Calculated properties

We ran LAK on r²SCAN geometries on the R3m phase of InGaZnO4 with zirconium impurities occupying 6.25% of the gallium lattice sites (7.7×10²⁰ per cm³) (layered Ga/Zn ordering, periodically repeated neutral impurities, r2SCAN lattice of the pure host crystal, spin-orbit coupling not included) (remark: the same calculation in HSE06 missed its lab check) and found that its Fermi level above the valence band edge is 2.989 eV, its rise of the absorption edge is 1.019 eV, its optical effective mass of the electrons is 0.402 m_e and its unscreened plasma energy is 1.62 eV. We ran HSE06 on r²SCAN geometries on 1.0×10²¹ cm⁻³ As-doped SiC (polytype 4H, P63mc, C-site dopant fraction 2.08%) (periodically repeated neutral dopants, h site coordinated by 4 Si, r2SCAN lattice constants of the pristine host, site symmetry 3m, no SOC) (remark: this method missed its lab check; another form is close in energy, and other methods may prefer it; the Fermi level is uncertain) and found that its Fermi level above the valence band edge is 3.304 eV. We ran LAK on r²SCAN geometries on GaAs (F-43m) with S on 1.56% of the As sites (3.4×10²⁰ cm⁻³) (periodic array of neutral dopants, at the undoped r2SCAN lattice, no spin-orbit coupling) (remark: the same calculation in HSE06 missed its lab check; the Fermi level is uncertain; the sampled k-points may miss some valleys) and found that its Fermi level above the valence band edge is 1.886 eV and its rise of the absorption edge is 0.515 eV. When GaN (P63mc) with Sn on 6.25% of the Ga sites (2.7×10²¹ cm⁻³) (periodic array of neutral dopants, at the undoped r2SCAN lattice, no spin-orbit coupling) is calculated with HSE06 on r²SCAN geometries (remark: this method missed its lab check; the Fermi level is uncertain), the Fermi level above the valence band edge is 4.530 eV and the rise of the absorption edge is 1.670 eV. We ran TASK on r²SCAN geometries on monoclinic β-Ga2O3 (C2/m) with 8.33% of the Ga atoms replaced by Zr (3.2×10²¹ cm⁻³) (ordered array of neutral impurities, 6 nearest-neighbor O, pure host's r2SCAN lattice, spin-orbit coupling neglected) (remark: the same calculation in HSE06 missed its lab check; the band is ill-defined, so it's taken as rigid; the Fermi level is uncertain; dopant states pin the Fermi level, so the carrier count is an estimate) and found that its Fermi level above the valence band edge is 5.902 eV and its rise of the absorption edge is 1.858 eV. When 3C-SiC:As (F-43m, 1.56% of C sites, [As] = 7.6×10²⁰ cm⁻³) (periodically repeated neutral dopants, lattice constants fixed at the undoped r2SCAN values, no SOC) is calculated with r²SCAN (remark: the same calculation in HSE06 missed its lab check; the Fermi level is uncertain), the Fermi level above the valence band edge is 2.028 eV. We ran r²SCAN on Si3Ge (P-4m2) with As on 0.694% of the Si sites (2.5×10²⁰ cm⁻³) (ordered alloy, periodic array of neutral dopants, site beside 2 Si and 2 Ge, at the undoped r2SCAN lattice, site symmetry mm2, no spin-orbit coupling) (remark: the same calculation in HSE06 missed its lab check; another form is close in energy, and other methods may prefer it; the sampled k-points may miss some valleys) and found that its Fermi level above the valence band edge is 0.797 eV, its optical effective mass of the electrons is 0.437 m_e and its unscreened plasma energy is 0.890 eV. We ran TASK on r²SCAN geometries on Ge (Fd-3m) with Bi on 3.12% of the Ge sites (1.4×10²¹ cm⁻³) (periodic array of neutral dopants, at the undoped r2SCAN lattice, no spin-orbit coupling, conduction band edge taken at L) (remark: the same calculation in HSE06 missed its lab check; the Fermi level is uncertain; the sampled k-points may miss some valleys) and found that its Fermi level above the valence band edge is 1.201 eV and its rise of the absorption edge is 0.546 eV. We ran HSE06 on r²SCAN geometries on 3C-SiC (F-43m) with Sb on 3.7% of the Si sites (1.8×10²¹ cm⁻³) (periodic array of neutral dopants, at the undoped r2SCAN lattice, no spin-orbit coupling) (remark: this method missed its lab check) and found that its Fermi level above the valence band edge is 2.871 eV, its optical effective mass of the electrons is 0.365 m_e and its unscreened plasma energy is 2.60 eV. We ran TASK on r²SCAN geometries on R3m InGaZnO4 with 2.78% of the O atoms replaced by F (1.4×10²¹ cm⁻³) (crystal with Ga and Zn in separate layers, periodic array of neutral dopants, site beside 1 Ga and 3 Zn, at the undoped r2SCAN lattice, site symmetry m, no spin-orbit coupling) (remark: the same calculation in HSE06 missed its lab check; another form is close in energy, and other methods may prefer it) and found that its Fermi level above the valence band edge is 3.918 eV, its rise of the absorption edge is 1.262 eV, its optical effective mass of the electrons is 0.475 m_e and its unscreened plasma energy is 1.99 eV. We ran LAK on r²SCAN geometries on In-site-doped In2O3 (Ia-3) with [Ti]/([Ti] + [In]) = 3.12% (9.5×10²⁰ cm⁻³) (r2SCAN cell dimensions of the dopant-free crystal, periodic neutral dopants on 6-coordinate sites with O ligands, local point group 2, spin-orbit effects excluded) (remark: the same calculation in HSE06 missed its lab check; another form is close in energy, and other methods may prefer it) and found that its Fermi level above the valence band edge is 3.106 eV, its rise of the absorption edge is 1.205 eV, its optical effective mass of the electrons is 0.409 m_e and its unscreened plasma energy is 1.79 eV. When 3C-SiC:Sb (F-43m, 0.926% of Si sites, [Sb] = 4.5×10²⁰ cm⁻³) (periodically repeated neutral dopants, lattice constants fixed at the undoped r2SCAN values, no SOC) is calculated with LAK on r²SCAN geometries (remark: the same calculation in HSE06 missed its lab check), the Fermi level above the valence band edge is 2.401 eV, the optical effective mass of the electrons is 0.337 m_e and the unscreened plasma energy is 1.35 eV. We ran LAK on r²SCAN geometries on antimony-doped SiGe (F-43m) with a dopant concentration of 2.2×10²⁰ atoms/cm³ (0.926% of the silicon replaced) (ordered alloy, neutral dopants in a periodic supercell, undoped r2SCAN lattice parameters, without SOC) (remark: the same calculation in HSE06 missed its lab check) and found that its Fermi level above the valence band edge is 1.203 eV, its optical effective mass of the electrons is 0.319 m_e and its unscreened plasma energy is 0.969 eV. We ran TASK on r²SCAN geometries on ZnO (P63mc) with La on 6.25% of the Zn sites (2.6×10²¹ cm⁻³) (periodic array of neutral dopants, at the undoped r2SCAN lattice, no spin-orbit coupling) (remark: the same calculation in HSE06 missed its lab check; the Fermi level is uncertain) and found that its Fermi level above the valence band edge is 3.632 eV and its rise of the absorption edge is 1.801 eV. When SnO2 (P42/mnm) with Br on 3.12% of the O sites (1.7×10²¹ cm⁻³) (periodic array of neutral dopants, at the undoped r2SCAN lattice, site symmetry m, no spin-orbit coupling) is calculated with TASK on r²SCAN geometries (remark: the same calculation in HSE06 missed its lab check; another form is close in energy, and other methods may prefer it), the Fermi level above the valence band edge is 4.052 eV, the rise of the absorption edge is 1.636 eV, the optical effective mass of the electrons is 0.479 m_e and the unscreened plasma energy is 2.23 eV. When F-43m 3C-SiC with N impurities filling 3.7% of the C sites (N_N = 1.8×10²¹ cm⁻³) (periodically repeated neutral dopants, lattice constants fixed at the undoped r2SCAN values, no SOC) is calculated with r²SCAN (remark: the same calculation in HSE06 missed its lab check), the Fermi level above the valence band edge is 2.404 eV, the optical effective mass of the electrons is 0.385 m_e and the unscreened plasma energy is 2.53 eV.